{"compound": "an O vacancy near the interface of Al2O3 on Al0.25Ga0.75N(0001)", "system": "1.7 Å into the amorphous Al2O3 from interface 2, the N face, (000-1), of Al0.25Ga0.75N against Al2O3, at a site bonded to 3 Al", "method": "DFT-HSE06", "remark": "one site in one model; the defect moves or rebonds away from this site", "net spin magnetic moment in charge state 0 [μ_B]": 0.00, "shortest Al–Al internuclear distance across the vacancy with defect charge q = 0 [Å]": 3.37}
{"compound": "reaction Ru(tmm)(CO)3* → Ru(CO)3* + tmm* on Ru(0001) precovered with 3.8 NH per nm²", "system": "1.59 nm² cell, tmm: trimethylenemethane", "method": "optB88-vdW//rev-vdW-DF2", "remark": "the same calculation in rev-vdW-DF2 missed its lab check on clean surfaces' barriers; the barrier may be too high, as the path starts above the reactants' lowest state; DFT didn't follow the whole path", "energy of the activated complex relative to the reactant in the gas phase [eV]": -1.84}
{"compound": "aqueous-phase oxidation of the silicon–hydrogen bond in Si(OH)F₂-H by peroxyacetic acid", "system": "3 additional explicit water molecules, 1 M etchant, stepwise oxidation", "method": "ωB97M-V/C-PCM//B3LYP-D4", "remark": "this method missed its lab check; the change with temperature is unreliable; probably too high, as this functional overestimates saddles with a long O-O bond", "lg(k/s⁻¹) per bond from Eyring theory at 80 °C and c(etchant) = 1 mol/L": -1.7}
{"compound": "amorphous Si₃N₄ surface with 4.3 NH₂ nm⁻² and 4.3 NH nm⁻²", "system": "H2 adsorbed on a full inhibitor layer of methanesulfonic acid (bound by MeSO3H + NH2* → CH3SO3* + NH3; 3.4 per nm²), lateral cell area: 1.16 nm²", "method": "transition-state theory on optB88-vdW//r2SCAN+rVV10", "remark": "r2SCAN+rVV10 missed its lab check on layers' densities and losses; one patch of a glass that a learned potential made; the slab has a lower form", "Arrhenius activation energy for molecular desorption (250 °C) [eV]": 0.00, "lg(k_des/s⁻¹), molecular desorption, T = 150 °C": 12.6, "lg(k_des/s⁻¹), molecular desorption, T = 250 °C": 12.6, "lg(k_des/s⁻¹), molecular desorption, T = 350 °C": 12.6, "lg(k_des/s⁻¹), molecular desorption, T = 450 °C": 12.5}
{"compound": "amorphous SiO2 between Ru(0001) electrodes with 1.1 more O per nm²", "system": "O atom (bonded to 2 Si at 1.62 to 1.67 Å with an angle of 127°; 2.6 Å from the defect's centre; 4.1 Å into the amorphous SiO2 from the electrode's outer plane) at an O vacancy (3.8 Å into the amorphous SiO2 from the electrode's outer plane) in a stack", "method": "PBEsol ΔSCF on r2SCAN geometries", "remark": "atoms' shifts narrowly missed their lab check; one small model of the interface", "E_B(O 1s, with defect) − E_B(O 1s, same atom without defect) [eV]": -0.41, "O 1s binding-energy shift excluding final-state screening, vs. the same atom with no defect [eV]": -0.07, "contribution of final-state screening to the oxygen 1s XPS shift compared with the same atom without the defect [eV]": -0.34}
{"compound": "gas-phase abstraction Pt(CH3)2(cod) + H → Pt(CH2)(CH3)(cod) + H2", "system": "cod: 1,5-cyclooctadiene", "method": "transition-state theory with Eckart tunneling on PW6B95-D3(BJ)//ωB97X-D3(BJ)", "remark": "not checked against measurements", "log10 k_HPL at 100 °C (k in cm³/molecule/s)": -12.6, "log10 k_HPL at 200 °C (k in cm³/molecule/s)": -12.3, "log10 k_HPL at 300 °C (k in cm³/molecule/s)": -12.0, "log10 k_HPL at 400 °C (k in cm³/molecule/s)": -11.8}
{"compound": "amorphous indium zinc oxide (5:1 In:Zn) with one O replaced by Cl", "system": "site: O, original coordination: 3 In (2.10, 2.11, 2.15 Å), Fermi level: CBM, reference states: ½Cl₂ and ½O₂", "method": "DFT-r2SCAN", "remark": "a learned potential made the glass; not checked against measurements; one site in one model; may include the glass's own relaxation; in a larger cell the conduction band may take its electrons; includes a lasting rearrangement of the glass", "formation energy in charge state -1 [eV]": 4.19}
{"compound": "three-step thermal ALD of PtSi (Pt(CH₃)₂(CO)₂/SiCl₄/H₂) on the Si termination of PtSi(011) (axis convention b < a < c)", "system": "doses: 10 Pa for 2 s then 100 Pa for 10 s then 100 Pa for 10 s, with 5 s purges", "method": "a mean-field microkinetic model on rev-vdW-DF2 (worse than guessing on published processes)", "remark": "this model missed its lab check; growth from the precursor alone may be false; the model has no sink for the precursor's carbon, so any that stays limits growth; saturation is unsure, as dense layers rebuild the surface; by-products leave only because the model's crowding weakens their binding; unlimited, CVD-like growth from an endless supply of gas, off the film's composition, with solid C favoured", "net growth per cycle of platinum at a deposition temperature of 300 °C [atoms/nm²]": 0.94, "net growth per cycle of silicon at a deposition temperature of 300 °C [atoms/nm²]": 0.00, "net growth per cycle of platinum at a deposition temperature of 400 °C [atoms/nm²]": 7.2, "net growth per cycle of silicon at a deposition temperature of 400 °C [atoms/nm²]": 0.064}
{"compound": "CH2CCH adsorbed on Ni/Si-terminated NiSi(010) (axes b < a < c)", "method": "rev-vdW-DF2", "shortest C–Si bond length between adsorbate and surface [Å]": 1.90, "shortest C–Ni bond length between adsorbate and surface [Å]": 2.16, "C–H bond length in the adsorbate [Å]": 1.10, "maximum C–C bond distance in the adsorbate [Å]": 1.49}
{"compound": "Si(111), with one CH3 on each top Si atom", "system": "etch step (*Si)3Si(CH3) + H2O(g) + H2O(g) → (*Si)2Si(CH3)(OH) + *SiH + H2O(g) (H2O breaking the Si-Si back bond, with a second H2O as the proton's relay), 1.15 nm² cell", "method": "HSE06-D3(BJ)//r2SCAN+rVV10 with a ωB97M-V cluster correction", "remark": "r2SCAN+rVV10 missed its lab check on barriers; a higher saddle may lie on the way; the saddle covers only a later part of the step", "intrinsic activation barrier (referenced to the adsorbed reactants) [eV]": 3.65, "transition state energy E_TS referenced to the free reactants [eV]": 3.21}
{"compound": "interstitial Al in amorphous Ru₈₀P₂₀", "system": "relaxation started from the biggest holes in the network, averaged over sites", "method": "PBEsol on r2SCAN geometries", "remark": "the same calculation in r2SCAN missed its lab check; a learned potential made the glass; other atoms move most in some hops; single hops understate the barrier to diffusion", "lowest hopping barrier (single jump) [eV]": 1.30}
{"compound": "(101̄5) boundary between twin-related grains of WC in the WC crystal structure", "method": "DFT-r2SCAN", "remark": "not checked against measurements; a lower structure may exist", "grain-boundary energy, γ_GB [J m⁻²]": 3.392, "excess volume normalized by grain boundary area [Å]": 0.39}
{"compound": "bare Ge(100), with buckled dimers (p(2×2))", "system": "SiH2Cl2 adsorbed, 1.28 nm² cell", "method": "optB88-vdW//r2SCAN+rVV10", "remark": "not checked against measurements", "adsorption energy of the intact molecule, negative when bound [eV]": -0.49}
{"compound": "interstitial H in amorphous Ga-Zn oxide (Ga:Zn = 1:5)", "system": "150-atom sample no. 5", "method": "HSE06 (relaxed in HSE06)", "remark": "a learned potential made the glass; not checked against measurements; the RPA puts such levels lower in energy", "depth of the (+1/-1) level below the conduction band edge with each charge state at its most stable site and only the hydride counted at -1 [eV]": -0.65, "E_C − ε(+1/-1) with each charge state at its lowest-energy site [eV]": -0.39}
{"compound": "gas-phase dissociation AlH(SMe) → AlH + SMe", "method": "PBE0-D3(BJ)//ωB97X-D3(BJ)", "remark": "not checked against measurements", "ΔE_diss(0 K) [eV]": 2.51}
{"compound": "dissociation step Al(CH₃CH(CH₂)CH₃)3F(ad) → Al(CH₃CH(CH₂)CH₃)3(ad) + F(ad) on the Al/Ir-terminated IrAl(110) slab", "method": "optB88-vdW//rev-vdW-DF2", "remark": "the same calculation in rev-vdW-DF2 missed its lab check; a bond is so stretched that an adsorbate may be little more than its pieces; the barrier may be far too high, as the path may not begin at the reactant's lowest pose", "activation energy from the adsorbed reactant [eV]": 1.22}